DFT results

[rev-vdW-DF2] solid Ru(C5Me5)(S2CNMe2)(CO), molecular crystal, space group P-1, 4 formula units per primitive cell: dens. = 1.609 g/cm3
[r²SCAN+rVV10] Ca/Ti co-substituted wurtzite GaN with cation-site fractions of 16.7% Ca and 16.7% Ti, (0001) film at 0% biaxial strain, one quasi-random Ga32Ca8Ti8N48 cell: crystallographic density = 5.048 g/cm3, effective frequency of polar phonons polarized perpendicular to c = 506 cm^-1, effective IR-active phonon frequency for E ∥ c = 450 cm^-1
[r²SCAN+rVV10] Sr/Ti co-substituted wurtzite AlN with cation-site fractions of 25% Sr and 25% Ti, stress-free, one quasi-random Al24Sr12Ti12N48 cell: crystallographic density = 3.952 g/cm3, effective frequency of polar phonons polarized perpendicular to c = 502 cm^-1, effective IR-active phonon frequency for E ∥ c = 429 cm^-1
[r²SCAN+rVV10] P42/nmc-phase ZrO2 whose cation sites are 6.25% Er and whose O sites are 1.56% vacant, the vacancies compensating the dopant, clamped to the polar phase's (111) plane at +2% biaxial strain, in its own lowest orientation, one quasi-random Zr30Er2O63 cell (remark: the tetragonal cell is distorted, and is tetragonal only on average): crystallographic density = 6.145 g/cm3, effective phonon frequency of the polar modes = 237 cm^-1
[r²SCAN+rVV10] t-Hf0.5Zr0.5O2 (space group P42/nmc) co-doped with 6.25% Y and 3.12% Ge on cation sites plus 1.56% compensating V_O per O site, stress-free, one quasi-random Zr15Hf14Y2GeO63 cell: crystallographic density = 7.983 g/cm3, effective phonon frequency of the polar modes = 236 cm^-1
[r²SCAN+rVV10] tetragonal (P42/nmc) HfO2 with Ce on 12.5% of the cation sites, clamped to the polar phase's (111) plane at 0% biaxial strain, in its own lowest orientation, one quasi-random Hf28Ce4O64 cell (remark: the tetragonal cell is distorted, and is tetragonal only on average): crystallographic density = 10.041 g/cm3, effective phonon frequency of the polar modes = 271 cm^-1
[r²SCAN+rVV10] wurtzite AlN with C on 2.08% of the anion sites and O on 2.08% of the anion sites, stress-free, Al48CN46O cell: crystallographic density = 3.268 g/cm3, effective frequency of polar phonons polarized perpendicular to c = 680 cm^-1, effective IR-active phonon frequency for E ∥ c = 594 cm^-1
[PBEsol] TaN (P-6m2), randomly placed H atoms on N sites, 5.9 per 100 lattice sites, or 12% of the N sites: volumetric mass density = 15.1 g/cm3, (V − V_perfect)/V_perfect at equal number of lattice sites (uncertainty ≥ 0.5 pp) = 0.2 %
[rev-vdW-DF2] solid C10H30O3Si7 (SMILES C[Si]12O[Si]3(C)[Si](C)(C)[Si](C)(O1)[Si](C)(C)[Si](C)(O2)[Si]3(C)C), molecular crystal, space group C2/m, 2 formula units per primitive cell: dens. = 1.213 g/cm3, lattice repeat distance along the unique axis = 13.799 Å
[r²SCAN+rVV10] tetragonal (P42/nmc) ZrO2 with Y on 6.25% of the cation sites and compensating vacancies on 1.56% of the O sites, clamped to the polar phase's (111) plane at -1% biaxial strain, in its own lowest orientation, one quasi-random Zr30Y2O63 cell: crystallographic density = 6.068 g/cm3, effective phonon frequency of the polar modes = 224 cm^-1
[rev-vdW-DF2] solid Zr(C11H19O4)2(NEt2)2 (C11H19O4 has SMILES CC(C)(C)OC(=O)C=C([O-])OC(C)(C)C), molecular crystal, space group P-1, 4 formula units per primitive cell, hypothetical packing copied from the Hf analogue, an ordered model of a disordered crystal: dens. = 1.223 g/cm3
[r²SCAN+rVV10] Hf0.5Zr0.5O2 in the polar orthorhombic Pca2_1 structure with Al replacing 12.5% and Si replacing 6.25% of the cations, charge-balanced by vacancies on 3.12% of the O sites, stress-free, one quasi-random Hf13Zr13Al4Si2O62 cell (remark: the polar phase is strongly distorted): crystallographic density = 7.415 g/cm3, effective phonon frequency of the polar modes = 290 cm^-1
[rev-vdW-DF2] solid Al2(C7H16NO2)2(Me)4 (C7H16NO2 has SMILES COCCNCC(C)(C)[O-]), molecular crystal, space group P-1, 2 formula units per primitive cell: dens. = 1.125 g/cm3
[rev-vdW-DF2] Mn(CO)4(NO) in the solid state, molecular crystal, space group C2/c, 2 formula units per primitive cell (remark: the crystal's bond lengths may be wrong, to judge by measurements): dens. = 1.911 g/cm3, lattice repeat distance along the unique axis = 6.579 Å, frequency of the lowest optical mode at the Γ point = 36 cm^-1
[r²SCAN+rVV10] Zn/Si co-substituted wurtzite Al0.75Sc0.25N with cation-site fractions of 4.17% Zn and 4.17% Si, stress-free, one quasi-random Al32Sc12Si2Zn2N48 cell: crystallographic density = 3.489 g/cm3, effective frequency of polar phonons polarized perpendicular to c = 618 cm^-1, effective IR-active phonon frequency for E ∥ c = 513 cm^-1
[r²SCAN+rVV10] tetragonal (P42/nmc) ZrO2 with La on 6.25% of the cation sites and Ta on 6.25% of the cation sites, clamped to the polar phase's (001) plane at +2% biaxial strain, in its own lowest orientation, one quasi-random Zr28La2Ta2O64 cell (remark: the tetragonal cell is distorted, and is tetragonal only on average): crystallographic density = 6.153 g/cm3, effective phonon frequency of the polar modes = 194 cm^-1
[rev-vdW-DF2] solid Zr(C9H19O4Si2)2(OSiMe3)2 (C9H19O4Si2 has SMILES C[Si](C)(C)OC(=O)C=C([O-])O[Si](C)(C)C), molecular crystal, space group C2/c, 2 formula units per primitive cell (remark: the volume may be wrong, to judge by measurements): dens. = 1.250 g/cm3, lattice repeat distance along the unique axis = 11.182 Å, frequency of the lowest optical mode at the Γ point = 21 cm^-1
[r²SCAN+rVV10] Hf0.5Zr0.5O2:Al (Pca2₁, 6.25% cation-site substitution, 1.56% of O sites vacant for charge balance), (001) film at 0% biaxial strain, one quasi-random Hf15Zr15Al2O63 cell: crystallographic density = 7.980 g/cm3, effective phonon frequency of the polar modes = 287 cm^-1
[PBEsol] ditungsten nitride (I41/amd, tetragonal), random distribution of O on the N sublattice, 12.0 per 100 lattice sites, or 36% of the N sites: volumetric mass density = 17.6 g/cm3, (V − V_perfect)/V_perfect at equal number of lattice sites (uncertainty ≥ 0.5 pp) = 1.1 %
[r²SCAN+rVV10] P42/nmc-phase Hf0.5Zr0.5O2 whose cation sites are 3.12% Ba and whose O sites are 1.56% vacant, the vacancies compensating the dopant, clamped to the polar phase's (111) plane at +3% biaxial strain, in its own lowest orientation, one quasi-random Zr16Hf15BaO63 cell (remark: the tetragonal cell is distorted, and is tetragonal only on average): crystallographic density = 7.900 g/cm3, effective phonon frequency of the polar modes = 255 cm^-1
[r²SCAN+rVV10] La/Ta co-substituted Pca2₁ HfO2 (La on 6.25% of cation sites, Ta on 6.25% of cation sites), stress-free, one quasi-random Hf28La2Ta2O64 cell: crystallographic density = 10.242 g/cm3, effective phonon frequency of the polar modes = 296 cm^-1
[PBEsol] cobalt disilicide (Fm-3m, cubic), randomly distributed C interstitials, 12.1 per 100 lattice sites, begun on the site that a DFT search chose (remark: the interstitials may not be on their most stable site; the lattice partly rebuilt itself on relaxing; some light atoms bonded to each other; not fully relaxed): volumetric mass density = 4.86 g/cm3, (V − V_perfect)/V_perfect at equal number of lattice sites (uncertainty ≥ 0.5 pp) = 8.6 %
[PBEsol] Pt2Al3 (P-3m1), randomly placed Al atoms on Pt sites, 6.0 per 100 lattice sites, or 15% of the Pt sites: volumetric mass density = 8.66 g/cm3, (V − V_perfect)/V_perfect at equal number of lattice sites (uncertainty ≥ 0.5 pp) = 1.7 %
[r²SCAN+rVV10] monoclinic (P21/c) Hf0.5Zr0.5O2 with Y on 6.25% of the cation sites and compensating vacancies on 1.56% of the O sites, clamped to the polar phase's (001) plane at -1% biaxial strain, in its own lowest orientation, one quasi-random Hf15Zr15Y2O63 cell: crystallographic density = 7.883 g/cm3, effective phonon frequency of the polar modes = 356 cm^-1
[r²SCAN+rVV10] B-doped wurtzite Al0.67Sc0.33N with B on 4.17% of cation sites, stress-free, one quasi-random Al30Sc16B2N48 cell: crystallographic density = 3.390 g/cm3, effective frequency of polar phonons polarized perpendicular to c = 607 cm^-1, effective IR-active phonon frequency for E ∥ c = 462 cm^-1
[r²SCAN+rVV10] t-Hf0.5Zr0.5O2 (space group P42/nmc) co-doped with 6.25% Gd and 6.25% Ga on cation sites plus 3.12% compensating V_O per O site, stress-free, one quasi-random Hf14Zr14Gd2Ga2O62 cell: crystallographic density = 8.145 g/cm3, effective phonon frequency of the polar modes = 251 cm^-1
[r²SCAN+rVV10] Lu/Nb co-substituted Pca2₁ HfO2 (Lu on 12.5% of cation sites, Nb on 12.5% of cation sites), stress-free, one quasi-random Hf24Lu4Nb4O64 cell: crystallographic density = 9.952 g/cm3, effective phonon frequency of the polar modes = 301 cm^-1
[r²SCAN+rVV10] ZrO2 with the monoclinic P21/c structure and 6.25% cationic substitution by Ge, clamped to the polar phase's (001) plane at -1% biaxial strain, in its own lowest orientation, one quasi-random Zr30Ge2O64 cell: crystallographic density = 5.886 g/cm3, effective phonon frequency of the polar modes = 351 cm^-1
[r²SCAN+rVV10] Ce-alloyed polar Pca2₁ ZrO2 with Ce on 6.25% of cation sites, (001) film at 0% biaxial strain, one quasi-random Zr30Ce2O64 cell: crystallographic density = 6.100 g/cm3, effective phonon frequency of the polar modes = 297 cm^-1
[PBEsol] Al3Lu (Pm-3m, cubic), random distribution of lutetium vacancies, 5.8 per 100 lattice sites, or 23% of the Lu sites: volumetric mass density = 5.12 g/cm3, (V − V_perfect)/V_perfect at equal number of lattice sites (uncertainty ≥ 0.5 pp) = -3.3 %
[r²SCAN+rVV10] Hf0.5Zr0.5O2:Gd (Pca2₁, 18.8% cation-site substitution, 4.69% of O sites vacant for charge balance), stress-free, one quasi-random Hf13Zr13Gd6O61 cell (remark: the polar phase is strongly distorted; a more distorted form of the stress-free polar phase is lower): crystallographic density = 8.096 g/cm3, effective phonon frequency of the polar modes = 267 cm^-1
[r²SCAN+rVV10] tetragonal (P42/nmc) ZrO2 with La on 12.5% of the cation sites and compensating vacancies on 3.12% of the O sites, with the dopants clustered on neighbouring sites, stress-free, Zr28La4O62 cell (remark: the tetragonal cell is distorted, and is tetragonal only on average; the atoms moved further after the cell was relaxed, which leaves some stress): crystallographic density = 6.111 g/cm3, effective phonon frequency of the polar modes = 252 cm^-1